Calculated properties

Br* + HI* → I* + HBr* on Mo(110)
functional: rev-vdW-DF2
d(I–H) at the transition state for the bond being cleaved: 1.95 angstrom
H–Br distance in the transition state, forming bond: 1.79 angstrom
TS imaginary mode frequency with a frozen slab (absolute value): 140 cm-1
Q$_{ads}$^TS (Bader, net): -0.56 e
ZPE(TS) − ZPE(reactant state): -0.06 eV